First-principles data

RbTl3Cr2Cl9 [#164] was studied in r2SCAN+U+rVV10 shifted to the HSE06 gap, where its real part of the refractive index at 589 nm with the electric field perpendicular to c equals 1.79 and its real part of the refractive index for E ∥ c at 589 nm equals 1.69.